Calculated properties

zinc-blende GeSi in F-43m, interstitial As, with the pure elements as reservoirs; r²SCAN with HSE06 band edges (remark: a lower state may be missing; not checked against measurements); formation energy with Fermi level in mid gap: 4.00 eV; most stable charge with Fermi level in mid gap: 0.00 e
alpha-CaF₂, substitutional S impurity at the F site, chemical potentials referenced to the elemental phases; rev-vdW-DF2 with HSE06 band edges (remark: not checked against measurements); formation energy with Fermi level in mid gap: 7.35 eV; most stable charge with Fermi level in mid gap: 0.00 e
HfO2 in Pca21, interstitial B, with the pure elements as reservoirs; r²SCAN with HSE06 band edges (remark: a lower state may be missing; not checked against measurements); formation energy with Fermi level in mid gap: 1.28 eV; most stable charge with Fermi level in mid gap: 3 e
sinoite (Si₂ON₂), H at an interstitial site, chemical potentials referenced to the elemental phases; r²SCAN with HSE06 band edges (remark: a lower state may be missing; not checked against measurements); formation energy with Fermi level in mid gap: 1.43 eV; most stable charge with Fermi level in mid gap: 1 e